r2SCAN predicts that hexagonal Li2VMo3N6 [P6322] has a heat of formation of -0.92 eV per atom.
r²SCAN+rVV10 predicts that GeTeSe4 [P21/m] has a heat of formation of -0.13 eV per atom.
r2SCAN predicts that monoclinic K4ZnTe3 [P21/m] (no spin) has a heat of formation of -1.10 eV per atom.
r2SCAN predicts that orthorhombic ErCrCoSi2 [Cmme] has a heat of formation of -0.61 eV per atom.